[r2SCAN+rVV10] amorphous Ta3N5, reaction Ta-N + NH3 → Ta-NH2 + H-N of one molecule with one Ta-N bond, at one 2.04 Å bond picked as typical, with the attacked Ta bonded to 6 N, and the leaving N to 4 Ta at angles of 99°, 112° and 127° to the bond, before the molecule comes (remark: a learned potential made the glass): net charge on the attacked Ta by Bader partitioning = 2.51 e, q_Bader(leaving N) = -1.64 e